When Na$_{Ba}$ in Ruddlesden-Popper dibarium stannate (1 in 10) is calculated with r2SCAN, the total spin magnetic moment of the cell is 1 μ_B and the largest on-site spin moment is 0.121 μ_B.
When Ti substituting for Cr in Ca2CrTaO6 (space group C2/m) (1 in 4) is calculated with PBEsol (remark: not the ground state; doubtful: the run may have ended in a false, metastable or unconverged electronic or spin state), the total spin magnetic moment of the cell is 8 μ_B.
When V$_{Ni}$ (q = 0) (site 2 of 3) in Sr-La-Ni compound SrLa$_{2}$Ni$_{9}$ (space group R$\bar{3}$m, no. 166) (36-atom cell) is calculated with BEEF-vdW (remark: doubtful), the total spin magnetic moment of the cell is 0.078 μ_B.
When Al$_{Ge}$ in cobalt metagermanate (space group C2/c, no. 15) (1 in 8) is calculated with r2SCAN+rVV10, the total spin magnetic moment of the cell is 25 μ_B and the largest on-site spin moment is 2.760 μ_B.
When Mg$_{Li}$ in lithium strontium copper oxide LiSr$_{2}$CuO$_{4}$ (space group P4/mmm, no. 123) (1 in 4) is calculated with WC (remark: doubtful), the total spin magnetic moment of the cell is 0.208 μ_B and the largest on-site spin moment is 0.057 μ_B.
When Ru$_{Bi}$ in bismuth oxyselenide (space group I4/mmm, no. 139) (3.85% Ru) is calculated with PBEsol, the total spin magnetic moment of the cell is 5 μ_B and the largest on-site spin moment is 2.996 μ_B.
When Li$_{Mg}$ in magnesium lanthanum manganese oxide MgLa$_{2}$MnO$_{6}$ (space group R$\bar{3}$, no. 148) (1 in 4) is calculated with PBEsol, the total spin magnetic moment of the cell is 11 μ_B and the largest on-site spin moment is 2.352 μ_B.
When a neutral N-on-Ga antisite (site 1 of 3) in Ga3SiCN3 (space group Pm) (32-atom cell) is calculated with PBEsol+SOC, the total spin magnetic moment of the cell is 2 μ_B, the largest on-site spin moment is 0.717 μ_B and the largest single-atom μ$_{orb}$ (magnitude) is 0.000 μ_B.
When Ti$_{Ag}$ in chalcopyrite silver aluminum disulfide (1 in 10) is calculated with r2SCAN, the total spin magnetic moment of the cell is 2.926 μ_B and the largest on-site spin moment is 1.796 μ_B.
We ran r2SCAN on V$_{Ge}$ (q = 0) in ordered HfSn$_{0.5}$Ge$_{0.5}$O$_{4}$ (space group Pmmm, no. 47) (48-atom cell) and found that its total spin magnetic moment of the cell is 4 μ_B and its largest on-site spin moment is 0.735 μ_B.
We ran mBEEF on V$_{In}$ (q = 0) (site 3 of 6) in In$_{6}$AlP$_{6}$Sb (space group R3m, no. 160) (42-atom cell) (remark: doubtful: the moment doesn't fit the electron count, so bands are partly filled on this k-mesh) and found that its total spin magnetic moment of the cell is 0.556 μ_B and its largest on-site spin moment is 0.064 μ_B.
When V$_{P}$ (q = 0) (next to 4 Al) in gallium aluminum phosphide GaAl$_{2}$P$_{3}$ (space group P6$_{3}$mc, no. 186) (36-atom cell) is calculated with WC (remark: doubtful), the total spin magnetic moment of the cell is 0.243 μ_B and the largest on-site spin moment is 0.016 μ_B.
When Ti$_{Bi}$ (3-fold site) in pilsenite (Bi$_{4}$Te$_{3}$) (1 in 16) is calculated with r2SCAN+D3(BJ) (remark: doubtful: the moment doesn't fit the electron count, so bands are partly filled on this k-mesh), the total spin magnetic moment of the cell is 0.878 μ_B and the largest on-site spin moment is 0.818 μ_B.
When I$_{Se}$ (site 3 of 3) in barium uranium copper selenide Ba$_{2}$UCu$_{2}$Se$_{5}$ (space group C2/m, no. 12) (1 in 15) is calculated with TASK, the total spin magnetic moment of the cell is 7 μ_B and the largest on-site spin moment is 2.450 μ_B.
When Co substituting for Ag (site 1 of 2) in Ag2W2O7 (space group P-1) (1 in 8) is calculated with r2SCAN, the total spin magnetic moment of the cell is 2.043 μ_B and the largest on-site spin moment is 2.168 μ_B.
When Pb substituting for Ga (site 3 of 3) in InGa3Al4Se8 (space group P3m1) (1 in 9) is calculated with LDA (remark: doubtful), the total spin magnetic moment of the cell is 0.246 μ_B and the largest on-site spin moment is 0.040 μ_B.
When Hf$_{Sc}$ in rubidium yttrium scandium selenide Rb$_{2}$YScSe$_{4}$ (space group P2/m, no. 10) (1 in 4) is calculated with AK13 (remark: doubtful), the total spin magnetic moment of the cell is 1 μ_B.
When F$_{i}$ (q = 0) in ordered Sn$_{0.1875}$Ge$_{0.75}$Si$_{0.0625}$ (space group P3m1, no. 156) (48-atom cell) is calculated with r2SCAN (remark: doubtful), the total spin magnetic moment of the cell is 0.335 μ_B and the largest on-site spin moment is 0.030 μ_B.
We ran r2SCAN on V$_{Ca}$ (q = 0) in K$_{3}$CaHP$_{2}$O$_{8}$ (space group C2/m, no. 12) (60-atom cell) and found that its total spin magnetic moment of the cell is 2 μ_B and its largest on-site spin moment is 0.204 μ_B.
When vanadium incorporated on the silicon sublattice in Cs$_{2}$CoSiO$_{4}$ (space group Cmc2$_{1}$, no. 36) (1 in 4) is calculated with r2SCAN+rVV10, the total spin magnetic moment of the cell is 11 μ_B and the largest on-site spin moment is 2.477 μ_B.
We ran optB88-vdW on V$_{Ag}$ (q = 0) in silver orthotellurate (space group R$\bar{3}$, no. 148) (26-atom cell) (remark: doubtful: the moment doesn't fit the electron count, so bands are partly filled on this k-mesh) and found that its total spin magnetic moment of the cell is 0.526 μ_B and its largest on-site spin moment is 0.039 μ_B.
We ran LDA on Cl$_{S}$ (next to 3 Cr and 1 Mg) in magnesium indium chromium sulfide Mg$_{2}$InCr$_{3}$S$_{8}$ (space group R$\bar{3}$m, no. 166) (1 in 16) (remark: not the ground state) and found that its total spin magnetic moment of the cell is 18.97 μ_B and its largest on-site spin moment is 3.463 μ_B.
We ran LDA on V$_{Li}$ (q = 0) in lithium cadmium gallium sulfide LiCd$_{2}$GaS$_{4}$ (space group I$\bar{4}$2m, no. 121) (32-atom cell) (remark: doubtful: the moment doesn't fit the electron count, so bands are partly filled on this k-mesh) and found that its total spin magnetic moment of the cell is 0.860 μ_B and its largest on-site spin moment is 0.089 μ_B.
When a neutral I vacancy (5-fold site) in Li2MgI4 (space group Cmmm) (42-atom cell) is calculated with AM05, the total spin magnetic moment of the cell is 1.001 μ_B and the largest on-site spin moment is 0.087 μ_B.